Simulation summary

Q: What does HSE06 on r2SCAN+rVV10 geometries give for layered hexagonal phase of GaN with a boron cation fraction of 4.17%, constrained to stay flat (clamped to the wurtzite phase's (0001) plane at -3% biaxial strain, one quasi-random Ga46B2N48 cell) (remark: not checked against measurements)?
A: The valence-band maximum (VBM) position vs. that of the WZ film, with energies lined up at the anions is -0.25 eV and the conduction-band edge referenced to that of the wurtzite film, with anion-site alignment is -0.79 eV.

Task: estimate the LAK on r2SCAN geometries result for an O atom (bonded to 4 Zn; 3.77 Å from the defect) at interstitial H (charge -1; as H on metal; nearest metals Zn at 1.7 Å, Zn at 1.8 Å, In at 2.7 Å, Zn at 2.7 Å and Zn at 2.9 Å) in non-crystalline In-Zn oxide of metal composition In:Zn = 1:3 (remark: such values missed their lab check; a learned potential made the glass; usually not the lowest form at this charge).
Answer: ¹⁷O QCC (C_Q) 2.00 MHz

Task: estimate the RPBE ΔSCF on r2SCAN+rVV10 geometries result for a Ti atom (in C6H18N3Ti; bonded to 3 N, and to 3 Ru of the surface) of the adsorbed product of the step Ti(NMe2)4 → Ti(NMe2)3* + NMe2* on pristine ruthenium (0001) substrate (coverage 0.99 per nm²) (remark: its lab check passed, but had no case like this; its calibration, in a metal, may not carry over; the product may have lower forms; less sure for a transition metal in a compound).
Answer: EB(Ti 2p3/2) (EF = 0, calibrated to one experimental line) 454.54 eV

Task: estimate the PBE0-D3(BJ) result for gaseous MgCp(OSiMe3).
Answer: molecular dipole 2.20 D, highest occupied molecular orbital eigenvalue, ε_HOMO -7.09 eV, computed ΔE_HOMO-LUMO 6.41 eV, ZPVE 522.0 kJ mol⁻¹, standard molar entropy at 298 K 485 J/(mol K) and harmonic frequency of the mode with the highest IR intensity 1088 cm⁻¹

Task: estimate the r2SCAN+rVV10 result for 3L WSe2 (AbA CaC AbA) (sites lettered from the bottom, anions in capitals, in an applied vertical field D/ε0, positive upward, atoms held fixed, steps are vacuum above minus below, without the applied field's own drop) (remark: not checked against measurements).
Answer: electrostatic potential step at D/ε0 = 2 V/nm 3326.6 mV

Q: What does LDA give for layered hexagonal phase of GaN with a gadolinium cation fraction of 16.7%, constrained to stay flat (clamped to the wurtzite phase's (0001) plane at -3% biaxial strain, one quasi-random Ga40Gd8N48 cell) (remark: not checked against measurements)?
A: The unit-cell dimension a is 3.164 angstrom and the unit-cell dimension along the c axis is 5.883 angstrom.

Task: estimate the PBEsol result for Bi solute at the Σ5(210)[001] STGB in fcc Cu (one solute atom per 0.86 nm²) (remark: only its sign in r2SCAN was checked against measurements).
Answer: Rice-Wang strengthening energy per solute atom (positive = strengthening, negative = embrittling), solute left at its as-cleaved site -1.74 eV

Q: What does transition-state theory on optB88-vdW//r2SCAN+rVV10 give for the reaction Hf(OtBu)4 → C16H35HfO4* + H* (by C-H scission; Hf(OtBu)4 = tetrakis(tert-butoxo)hafnium) at a full inhibitor layer of (dimethylamino)trimethylsilane (bound by SiMe3(NMe2) → SiC5H14N* + ½ H2; 2.0 per nm²) on bare W(110) (1.48 nm² cell, gas at 10 Pa) (remark: not checked against measurements; assumes that the H is carried off; with estimated vibrations)?
A: The base-10 logarithm of the per-site net rate in s⁻¹ at 150 °C, assuming no competing reactions is -15.8, the base-10 logarithm of the per-site net rate in s⁻¹ at 250 °C, assuming no competing reactions is -14.2 and the base-10 logarithm of the per-site net rate in s⁻¹ at 350 °C, assuming no competing reactions is -13.0.

Task: estimate the HSE06 on r2SCAN geometries result for an In atom (bonded to 5 O; 3.50 Å from the defect) at interstitial H (charge +1; as a hydroxyl; nearest metals In at 2.7 Å, Ga at 2.7 Å, In at 2.7 Å, Ga at 2.8 Å and In at 2.9 Å) in non-crystalline In-Ga oxide of metal composition In:Ga = 1:1 (remark: such values missed their lab check, which had only other elements; a learned potential made the glass; includes a lasting rearrangement of the glass).
Answer: indium-115 quadrupolar coupling C_Q 296 MHz

Task: estimate the rev-vdW-DF2 + harmonic transition-state theory result for inward diffusion of H at the Rh(100) surface (1.7 H atoms/nm², from its most stable site up to 2.15 Å deep to that 2.15 to 4.3 Å deep, no tunneling).
Answer: log10 k (k in s⁻¹) at 200 °C 7.9, log10 k (k in s⁻¹) at 300 °C 8.8 and log10 k (k in s⁻¹) at 400 °C 9.4

Q: What does PBEsol on HSE06 geometries give for an O_i-Si_Ga pair in monoclinic Ga2O3 (charge 0, spin 1/2, on the Ga site with 4 O at a mean 1.84 Å, about C1 symmetry, nucleus: Ga with 6 O at 1.93 to 2.10 Å, 2.49 Å from the atom with the most spin) (remark: this charge is never the stable one)?
A: The ⁶⁹Ga quadrupolar coupling constant CQ is 20.4 MHz and the spin density integrated over the atom's Voronoi cell is -0.004 electrons.

Task: estimate the ωB97X-D3(BJ) result for gaseous InCl2(NEtMe) (name: dichloro(ethylmethylamido)indium).
Answer: Hirshfeld charge on In 0.64 e, least positive chlorine partial atomic charge (Hirshfeld) -0.27 e, highest Hirshfeld charge on any Cl atom -0.25 e and NMeEt ligand charge (Hirshfeld) -0.13 e

Q: What does r2SCAN+rVV10 give for an isolated slab with 8 metal-atom layers built from bulk ferroelectric Pca21 HfO2 in the (111) orientation (polar axis c, with 1 × (F⁻ added on the positive face and O replaced by F on the negative face) per 45 Å² cell) (remark: not checked against measurements)?
A: The mean d(M–O_4c) at the P⁻ surface is 2.17 angstrom and the ⟨q_Bader⟩ of O bound to 4 cations at the P− face is -1.33 e.

Q: What does harmonic transition-state theory on r2SCAN+rVV10//rev-vdW-DF2 give for splitting of Al(C2H5)Cl* into AlCl* + C2H5* on the mixed aluminum/iridium-terminated IrAl(110) surface (remark: the same calculation in rev-vdW-DF2 missed its lab check on barriers)?
A: The lg(k_fwd/s⁻¹) at 200 °C is 6.5, the lg(k_fwd/s⁻¹) at 300 °C is 7.5, the lg(k_fwd/s⁻¹) at 400 °C is 8.2 and the 300 °C reverse rate constant per site at unit coverages, log10(k/s⁻¹) is 5.0.

Q: What does optB88-vdW//rev-vdW-DF2 give for the dissociation of SiCl3I* into SiCl3* and I* on the Si-terminated HfSi(210) surface (lattice parameters b < c < a) (remark: the same calculation in rev-vdW-DF2 missed its lab check; an adsorbate has partly split; the barrier may be too low, as DFT didn't follow the whole path; it probably has a faster way to split)?
A: The reaction barrier measured from the adsorbed reactant is 0.15 eV.

Task: estimate the PBE0-D3(BJ)//ωB97X-D3(BJ) result for gaseous B(CO)⁻ (triplet, anion of: carbonylboron) (remark: the singlet is spin-contaminated, so the true gap is probably about twice this).
Answer: singlet–triplet electronic energy gap (ES − ET) 0.23 eV

Task: estimate the r2SCAN result for wz-AlN with Zr and compensating vacancies on 6.25% and 2.08% of the cation lattice sites, respectively ((0001) film at +2% biaxial strain, one quasi-random Al44Zr3N48 cell) (remark: not checked against measurements).
Answer: unit-cell dimension a 3.216 angstrom and unit-cell dimension along the c axis 4.893 angstrom

Q: What does ωB97X-D3(BJ) give for gaseous GeMe(OMe)2⁺ (singlet, cation of: dimethoxo(methyl)germanium)?
A: The Hirshfeld charge on Ge is 0.81 e, the total Hirshfeld charge of the methyl group is 0.17 e, the lowest Hirshfeld charge on a single methoxo ligand is 0.01 e and the most positive Hirshfeld partial charge on a single methoxide ligand is 0.02 e.

Task: estimate the r2SCAN on r2SCAN+rVV10 geometries result for an N atom (bonded to 3 Si) of intact adsorbed trisilylamine on clean C54-TiSi2(001) slab (coverage 0.64 per nm²) (remark: the thin slab distorts; the surface is metastable, as it has a lower form; at best metastable, as a reacted form is lower; a bond of the surface opens).
Answer: Bader atomic charge q(N) in the electronic ground state -2.30 e, final-state partial charge on N from Bader analysis, including the charge of the core hole -1.75 e and increase in the adsorbate's Bader electron population with the core hole (an overestimate of the charge transfer) 0.60

Task: estimate the r2SCAN result for polar orthorhombic (Pca21) ZrO2 with La on 6.25% of the cation sites, Ce on 3.12% of the cation sites and compensating vacancies on 1.56% of the O sites (stress-free, one quasi-random Zr29La2CeO63 cell, uniform polarization reversal through the tetragonal structure) (remark: not checked against measurements).
Answer: switching barrier Eb 33.8 meV per formula unit, E_reversed − E_initial (dopants fixed in place) 28.8 meV per formula unit and spontaneous polarisation along c, taken as half the switched charge 42.5 μC/cm²

Q: What does r2SCAN (VASP) give for Sb on Ge's site at the I3 (T2) stacking fault on (0001) in Ge [P63/mmc] (charge +1, relative to its site in the bulk) (remark: not checked against measurements)?
A: The E_site at d = 1.2 Å from the fault center (hexagonal layer) is 0.008 eV, the segregation energy in a cubic-stacked layer 2.1 Å from the fault centre is 0.035 eV, the segregation energy in a cubic-stacked layer 4.5 Å from the fault centre is 0.038 eV, the E_site at d = 5.3 Å from the fault center (hexagonal layer) is 0.014 eV and the E_site at d = 11.1 Å from the fault center (hexagonal layer) is 0.001 eV.

Task: estimate the PBE0-D3(BJ)/SMD//B3LYP-D4 result for the breaking of the Si-N bond in a cluster model of SiCN, Si(CH3)(NH2)2-NHSiH3, on reaction with HF in the aqueous phase (3 further explicit waters, etchant at 1 mol/L, associative path) (remark: this method missed its lab check; in ωB97M-V/SMD it lies below a neighboring minimum, so is no barrier from that side).
Answer: free energy of the fifth transition state (hydrogen transfer) with respect to the isolated reactants at 25 °C -5.5 kJ mol⁻¹

Task: estimate the LAK on r2SCAN geometries result for a hydroxyl's H at interstitial H (charge +1) in amorphous indium gallium zinc oxide with an atomic ratio of In:Ga:Zn = 5:1:3 (remark: such values missed their lab check, which had only other elements; a learned potential made the glass; some sites aren't minima in HSE06; some sites include a lasting rearrangement of the glass).
Answer: average absolute value of C_Q(²H) across 16 sites 0.226 MHz, unsigned quadrupolar coupling C_Q of the ²H nucleus, lowest value among 16 sites 0.178 MHz, maximum magnitude of the ²H quadrupolar coupling constant C_Q over 16 sites 0.302 MHz, 1σ spread in the magnitude of C_Q(²H) across 16 sites 0.049 MHz, site-averaged ²H NMR quadrupolar coupling magnitude C_Q (6 sites whose oxygen is bonded to 2 indium and 1 zinc neighbours) 0.245 MHz and size of the quadrupole coupling C_Q of ²H (mean over the 5 sites where its O is bonded to 3 In) 0.218 MHz

Q: What does PBE0-D3(BJ) give for the gas-phase reaction Zr(NMe2)4 → ZrH(NMe2)3 + MeN=CH2 (remark: not checked against measurements; the saddle lies below the separated products)?
A: The single-step enthalpy barrier at 298 K is 176.5 kJ mol⁻¹ and the entropy of activation at 298 K and 1 bar (one step) is -11 J/(mol K).

Q: What does B3LYP-D4/C-PCM with no outer waters give for the aqueous [Cu(C6H4O2)2]²⁻ ion (square planar, doublet, ligand bound by 4 phenolic O; ligand, in any protonation state: catecholate)?
A: The ZPVE is 452.8 kJ mol⁻¹ and the coordination number of Cu is 4.

Q: What does r2SCAN give for Sc-doped wurtzite GaN with Sc on 50% of cation sites (stress-free, one quasi-random Ga24Sc24N48 cell, single domain) (remark: the same calculation in r2SCAN+rVV10 missed its lab check)?
A: The d33 piezoelectric coefficient is 37.2 pm/V, the d31 piezoelectric coefficient is -13.0 pm/V, the d15 piezoelectric coefficient is -2.1 pm/V and the thin-film piezoelectric coefficient d33,f along c, substrate-clamped is 16.10 pm/V.

Task: estimate the r2SCAN+rVV10 result for a surface N atom (bonded to 2 H and Si, and to Hf of the adsorbate; donating an H bond to N; level with the adsorbate-free surface's top heavy atom) beside the adsorbed product of the step N-H* + HfCl4 → N-HfCl3* + HCl on β-Si3N4(10-10) surface with 4.5 NH2 and 4.5 NH groups per nm² (coverage 0.76 per nm²) (remark: the product may have lower forms).
Answer: shortest N–H bond length 1.02 angstrom, d_max(N–H) 1.04 angstrom, bonded N–Si distance 1.80 angstrom, bond length between surface N and adsorbate Hf 2.25 angstrom and H···N distance as donor D in D–H···N 1.82 angstrom

Q: What does RPBE//rev-vdW-DF2 give for BI3_ads on molybdenum (111) (remark: the same calculation in rev-vdW-DF2 missed its lab check on binding energies)?
A: The harmonic-oscillator adsorption free energy at 10 Pa, 200 °C is 0.25 eV, the harmonic-oscillator adsorption free energy at 10 Pa, 300 °C is 0.49 eV and the harmonic-oscillator adsorption free energy at 10 Pa, 400 °C is 0.72 eV.

Q: What does scalar-relativistic CCSD(T) give for an isolated pair of neutral Ne and Sb atoms (lowest electronic state found, classical scattering by the repulsive part of the potential, by centre-of-mass energy) (remark: not checked against measurements)?
A: The diffusion cross section at 100 eV is 3.46 Å², the diffusion cross section at 300 eV is 2.10 Å², the diffusion cross section at 1000 eV is 1.02 Å² and the diffusion cross section at 3000 eV is 0.478 Å².

Q: What does HSE06 give for an H-occupied O vacancy in amorphous Ga-Zn oxide with Ga:Zn = 1:5 (mean over 6 sites with 4 Zn around the site) (remark: a learned potential made the glass; not checked against measurements)?
A: The easiest single-hop barrier for conversion of metal-bound hydrogen to hydroxyl, charge state +1 is 1.46 eV.

Task: estimate the ωB97M-V//ωB97X-D3(BJ) result for the gas-phase dissociative electron attachment e⁻ + AsMe2 → AsMe + CH3⁻ (remark: not checked against measurements).
Answer: thermodynamic threshold (T = 0 K) 2.51 eV

Task: estimate the r2SCAN result for a Si_Al-N_O pair in sapphire (Al2O3) (charge 0, atom: N with 1 Si at 1.72 Å and 3 Al at 1.86 to 1.96 Å, part of the defect).
Answer: ground-state q_Bader(N) -2.30 e